## interstitial oxygen near the interface between amorphous HfO2 and the underlying amorphous In2O3, 2.5 Å into amorphous HfO2 from interface 1, bonded to 2 Hf + 1 O at charge +2 and to 3 Hf at charge -2, EF at the VBM of amorphous In2O3, relative to O2 molecules
DFT-HSE06 results
remark: one site in one model; includes a wider rearrangement of the stack; the defect moves or rebonds away from this site; not converged with the cell's size; its depth differs with its charge; not checked against measurements
ΔHf (q = -2): 2.75 eV

## Al(CH3)2Cl2 on Al-terminated D0₂₃-ZrAl3(110)
RPBE//rev-vdW-DF2 results
remark: the same calculation in rev-vdW-DF2 missed its lab check
E_f (vs. Al(s), CH4(g), HCl(g), H2(g)): -1.72 eV

## nitrogen incorporated in place of oxygen in an amorphous In-Ga-O network (In-to-Ga ratio of 1 to 5), at an O site with original Ga–O bond lengths of 1.84, 1.91 and 1.95 Å, EF at the CBM, referenced to ½N2 and ½O2
DFT-r2SCAN results
remark: a learned potential made the glass; not checked against measurements, and a related check on crystals missed; a single hole may be bound too weakly; one site in one model
charged-state formation energy (q = 0): 4.41 eV

## BH2 on Ir(111) precovered with C5HF6O2 (hfac) at 1.9 per nm², 1.61 nm² cell, hfac: hexafluoroacetylacetonate
rev-vdW-DF2 results
remark: this method missed its lab check on clean surfaces
formation energy relative to BH3(g) and H2(g): -2.19 eV

## H interstitial in an amorphous In-Ti mixed oxide (In:Ti = 5:1 by moles of metal), averaged over sites, EF = CBM, ½H2 reference
HISS results
remark: a learned potential made the glass; not checked against measurements; single trapped electrons weren't searched, and may be lower in hybrids
charged-state formation energy (q = +1): -0.42 eV
formation energy of the defect with charge -1 (non-hydride configurations excluded at charge -1): 0.71 eV

## oxygen vacancy near the a-La2O3/a-SiO2 interface, at a depth of 0.5 Å in amorphous La2O3 from interface 1, with 2 La and 1 Si nearest neighbors, EF = E_VBM of a-La2O3, relative to molecular O2
DFT-r2SCAN results
remark: one site in one model; a nearby site is lower; a lower state of another sort isn't counted; not converged with the cell's size; a lower structure may be missing; not checked against measurements
ΔHf (q = +2): 3.69 eV

## H interstitial near the interfaces of HfO2 on SiO2 on Si(110), 0.1 Å into the Si from interface 1, the upper (110) face of Si against SiO2, bonded to 1 O at charge +1, bonded to 1 Si at charge -1, Fermi level at the VBM of Si, against H2 molecules
DFT-HSE06 results
remark: one site in one model; its depth differs with its charge; not checked against measurements
ΔHf (q = +1): 0.05 eV

## CH3CNCH3 adsorbed on Al/Cu-terminated η2-CuAl(001) (axes b < c < a)
rev-vdW-DF2 results
remark: this method missed its lab check
formation energy relative to CH4(g), NH3(g) and H2(g): 2.00 eV

## an As vacancy near the interface of pseudomorphic Al0.25Ga0.75As on GaAs(001), 9.2 Å into the GaAs from interface 1, at a site bonded to 4 Ga, Fermi level at the VBM of GaAs, against grey As
HISS results
remark: one site in one model; not checked against measurements
ΔHf (q = +3): 2.99 eV
ΔHf (q = +2): 3.27 eV
ΔHf (q = +1): 3.34 eV
ΔHf (q = 0): 4.35 eV
ΔHf (q = -1): 5.26 eV

## silicon vacancy (V_Si) near the interface of SiO2 with (001)-oriented Si0.75Ge0.25 coherently strained to silicon, 3.5 Å into Si0.75Ge0.25 from interface 1, site bonded to 1 Ge + 3 Si, EF at the Si0.75Ge0.25 VBM, against Si
DFT-HSE06 results
remark: one site in one model; a nearby site is lower; a lower state of another sort isn't counted; includes a wider rearrangement of the stack; not converged with the cell's size; not checked against measurements
ΔHf (q = -1): 4.37 eV

## interstitial O in amorphous In-Ga oxide (In:Ga = 3:1), at a site where it rests at charge 0 as a peroxide ion, with O bonded to In at 2.09 Å, In at 2.23 Å, and O bonded to In at 2.20 Å, In at 2.22 Å, Fermi level at the conduction band minimum, against ½O2
HSE06 (relaxed in HSE06) results
remark: a learned potential made the glass; not checked against measurements, and a related check on crystals missed; one site in one model
charged-state formation energy (q = -2): -0.22 eV

## O vacancy near the SiO2 interface on the polar faces of 4H-SiC (model 3), 3.8 Å into the amorphous SiO2 from interface 1, the Si face, (0001), of 4H-SiC against SiO2, at a site bonded to 2 Si, Fermi level at the VBM of 4H-SiC, against O2 molecules
DFT-HSE06 results
remark: one site in one model; includes a wider rearrangement of the stack; the carrier is trapped on other atoms nearby; its rebonding leaves an atom further out short of a bond; not checked against measurements
ΔHf (q = +1): 4.93 eV

## oxygen vacancy near the a-HfO2/a-Al2O3 interface, 5.5 Å into the amorphous HfO2 from interface 1, site bonded to 3 Hf, EF at the VBM of amorphous HfO2, vs. O2 molecules
HISS results
remark: one site in one model; not converged with the cell's size; not checked against measurements
ΔHf (q = +1): 1.92 eV

## C2H5 adsorbed on the Rh(111) surface with 1.9 preadsorbed Cp ligands per nm², surface cell area 1.57 nm²
RPBE//rev-vdW-DF2 results
remark: the same calculation in rev-vdW-DF2 missed its lab check on clean surfaces
formation energy relative to CH4(g) and H2(g): 1.83 eV

## interstitial nitrogen close to the interface of SiO2 with the (001) face of silicon (model 2), EF at the VBM of Si, vs. N2 molecules, 1.3 Å into the Si from interface 1, bonded to 3 Si (charge +1) and 3 Si (charge -1)
HISS results
remark: one site in one model; not checked against measurements
ΔHf (q = +1): -1.14 eV

## near-interface O vacancy in Si2N2O/Si(001), in a-Si2N2O 0.3 Å from interface 1, at a site bound to 2 Si, Fermi energy at the Si valence-band edge, against the isolated O2 molecule
DFT-HSE06 results
remark: one site in one model; includes a wider rearrangement of the stack; not checked against measurements
ΔHf (q = 0): 5.13 eV